formula; symmetry; case; functional; remark; calculated largest Eg near the Fermi energy [eV]
NbVO₄; Pmma; cobalt incorporated on the vanadium sublattice, 1 in 4; HISS; doubtful; 2.770